| formula | space group | case | theory | remark | result | experiment |
|---|---|---|---|---|---|---|
| GeTeO4 | Cmmm | on the lattice of SnTeO4 | HSE06@PBE | - | computed band gap 0.98 eV | - |
| SrZrO₃ (strontium zirconate) | P6₃/mmc | - | GGA-PBEsol | - | computed band gap 3.36 eV | - |
| In2O3 | Pbca | -3% biaxial strain in the (001) plane | GGA-PBE | - | longest distance from O to its first shell of neighbours 2.397 Å; strain normal to the (001) plane 3.585 % | - |
| InGaAlAs₃ | P3m1 | - | r2SCAN+D3(BJ) | - | bulk modulus 70 GPa | - |
| NaPO3 | R-3c | -3% biaxial strain in the (0001) plane | r²SCAN | - | lattice constant a 5.179 Å; lattice constant c 16.55 Å; density 2.642 g/cm³; mean distance to the nearest neighbour 1.645 Å; shortest distance from P to its first shell of neighbours 1.476 Å; longest distance from P to its first shell of neighbours 1.476 Å | unstrained NaPO3 (Pnma): density = 2.49 g/cm³ |
| SnGe3O8 | C2 | on the lattice of SnSi3O8 | PBE0@PBE | - | computed band gap 5.35 eV | - |
| InSc₂AlO₆ | R3 | under biaxial strain of +1.5% in the (0001) plane | GGA-PBE | - | electron effective mass 0.48 electron masses | - |
| TiVO4 | P21/c | - | DFT-LDA | - | magnetic moment 0.17 μB per atom | - |
| Zn5S3SeTe | R3m | - | GGA-PBE | - | volume 22.6 Å³ per atom | - |
| TaRuIrCo | Pmmm | - | DFT-LDA | - | volume 13.3 Å³ per atom | - |
| Li₅TiNAs₂ | P4/mmm | - | GGA-PBEsol | - | lattice constant a 5.501 Å; lattice constant c 3.982 Å; density 3.396 g/cm³; mean distance to the nearest neighbour 2.192 Å | - |
| ZrSSe | P3m1 | in the SnSSe lattice | PBE+D3(BJ) | doubtful | mean electronic relative permittivity 11.55 | - |
| CsPbF₃ (cesium lead fluoride) | Pm3̄m | in the CsCaF₃ lattice | GGA-PBE | without LO-TO splitting | highest zone-center phonon 350 cm⁻¹ | - |
| TiSn₂S₆ | - | 2D sheet | HSE | - | ionization energy 6.94 eV | - |
| HfWC2 | R-3m | - | AM05 | - | volume 11.0 Å³ per atom | - |
| IrCo₂ | P3̄m1 | +2.4% [0001] uniaxial strain, lateral dimensions fixed | r²SCAN | not the ground state | density of states within about 0.2 eV of the Fermi level 1.012 states/eV per atom; mean Fermi velocity 3.666 10⁵ m/s; spin polarisation near the Fermi level -60.65 %; largest spin moment on one atom 2.053 μB | - |
| TiSiO₄ (titanium orthosilicate) | Cmmm | - | GW (G0W0@PBE) | - | computed band gap 2.79 eV | - |
| CoSi | P63/mmc | started as NiAs type | GGA-PBE | - | computed band gap 0.00 eV | - |
| AuAg₅Cl₆ | R3 | - | GGA-PBE | - | electron effective mass 0.29 electron masses | - |
| NiAgSe₂S₂ | P2/m | - | GGA-PBEsol | - | density 5.891 g/cm³; mean distance to the nearest neighbour 2.313 Å; lattice constant a 4.979 Å; lattice constant b 3.730 Å; lattice constant c 5.899 Å; β of the conventional cell 90.66 ° | - |
| BaPdO₂ | P4/mmm | - | MACE-MPA-0 (machine-learned potential) | - | volume 16.7 Å³ per atom | - |
| Zn₁₀SSe₈Te | Cm | under biaxial strain of -3% in the (001) plane | PET-MAD-S 1.6 (machine-learned potential) | - | energy relative to the unstrained cell 15.78 meV/atom; mean in-plane stress, positive in tension -3.755 GPa | - |
| InGaN2 | P3m1 | - | GGA-PBE | - | lattice constant a 3.398 Å; lattice constant c 5.562 Å; density 6.346 g/cm³; mean distance to the nearest neighbour 2.017 Å | - |
| CdInAlO₄ | R3m | -0.5% strain applied along the [0001] axis | MACE-MPA-0 (machine-learned potential) | without LO-TO splitting | highest zone-center phonon 643 cm⁻¹ | - |
| WMoS4 | P-6m2 | +2.25% biaxial strain in the (0001) plane | PBE+D3(BJ) | - | strain normal to the (0001) plane -0.718 % | - |
| KRbCd₂F₆ | Fm3̄m | - | GGA-PBEsol | - | formation energy -2.42 eV per atom | - |
| TiNbMo₂ | C2/m | +1.5% shear deformation between [001] and [010] | GGA-PBE | without LO-TO splitting | highest zone-center phonon 252 cm⁻¹ | - |
| ZnHgAsBr | R3m | - | PET-OMAD-S (machine-learned potential) | without LO-TO splitting | highest zone-center phonon 251 cm⁻¹ | - |
| Ca₂CdZnO₄ | P4/mmm | - | GGA-PBE | - | lattice constant a 4.725 Å; lattice constant c 4.704 Å; density 5.090 g/cm³; mean distance to the nearest neighbour 2.352 Å | - |
| Ta3VO10 | Pm | - | LAK | doubtful: it includes the strain energy of another functional's geometry | formation energy -2.98 eV per atom | - |
| Rb3TiF7 | P4/mbm | -0.5% uniaxial strain along [100] | PET-OMAD-S (machine-learned potential) | - | energy relative to the unstrained cell 0.023 meV/atom; uniaxial stress, positive in tension -0.083 GPa | - |
| ZrHfMo₄N₆ | P3̄m1 | - | GGA-PBEsol | - | volume 10.4 Å³ per atom | - |